{"compound": "tetragonal SrCuSi", "space_group": "P4/nmm", "system": "at the lattice parameters of SrIrSi", "method": "r2SCAN", "c-axis resistivity scaling figure of merit (ρ_0λ) [10⁻¹⁶ Ω m²]": 39.45}
{"compound": "tetragonal Ca2Au", "space_group": "I4/mmm", "method": "PBEsol", "c-axis resistivity scaling figure of merit (ρ_0λ) [10⁻¹⁶ Ω m²]": 13.18, "isotropic Poisson ratio (VRH)": 0.284, "polycrystalline longitudinal sound velocity [km s⁻¹]": 3.190, "transverse acoustic velocity v_T in polycrystalline form [km s⁻¹]": 1.752, "elastic Debye temperature θ_D [K]": 190.7}
{"compound": "cubic Y3GaN", "space_group": "Pm-3m", "system": "uniaxial strain ε = +1.6% along [001]", "method": "PBEsol", "c-axis resistivity scaling figure of merit (ρ_0λ) [10⁻¹⁶ Ω m²]": 21.87, "strain energy [meV atom⁻¹]": 3.081, "longitudinal stress in uniaxial tension (+) or compression (−) [GPa]": 2.911}
{"compound": "tetragonal TiNbCu2", "space_group": "P4/mmm", "system": "at the lattice parameters of TiNbZn2", "method": "r2SCAN", "remark": "doubtful", "c-axis resistivity scaling figure of merit (ρ_0λ) [10⁻¹⁶ Ω m²]": 10.62}
{"compound": "rhombohedral BaAgCuZn", "space_group": "R3m", "method": "r2SCAN", "c-axis resistivity scaling figure of merit (ρ_0λ) [10⁻¹⁶ Ω m²]": 30.25}
{"compound": "Ca4AuZn", "space_group": "P4/mmm", "method": "r2SCAN", "c-axis resistivity scaling figure of merit (ρ_0λ) [10⁻¹⁶ Ω m²]": 15.83}
{"compound": "tetragonal CuAuIn4", "space_group": "P4/mmm", "method": "PBEsol", "c-axis resistivity scaling figure of merit (ρ_0λ) [10⁻¹⁶ Ω m²]": 11.03}
{"compound": "tetragonal Zr2SiSb3", "space_group": "P-4m2", "method": "r2SCAN", "c-axis resistivity scaling figure of merit (ρ_0λ) [10⁻¹⁶ Ω m²]": 100.4}
{"compound": "tetragonal SrRu2SiP", "space_group": "I4mm", "method": "r2SCAN", "c-axis resistivity scaling figure of merit (ρ_0λ) [10⁻¹⁶ Ω m²]": 12.94}
{"compound": "tetragonal Pd2AuAl3", "space_group": "P4/mmm", "system": "at the lattice parameters of Pd2NiAl3", "method": "PBEsol", "c-axis resistivity scaling figure of merit (ρ_0λ) [10⁻¹⁶ Ω m²]": 9.844}
{"compound": "tetragonal Mg4RhNi", "space_group": "I422", "method": "PBEsol", "c-axis resistivity scaling figure of merit (ρ_0λ) [10⁻¹⁶ Ω m²]": 17.08, "isotropic Poisson ratio (VRH)": 0.296, "polycrystalline longitudinal sound velocity [km s⁻¹]": 5.199, "transverse acoustic velocity v_T in polycrystalline form [km s⁻¹]": 2.801, "elastic Debye temperature θ_D [K]": 358.6}
{"compound": "trigonal Y3AgZn2", "space_group": "P-3m1", "method": "r2SCAN", "c-axis resistivity scaling figure of merit (ρ_0λ) [10⁻¹⁶ Ω m²]": 18.12}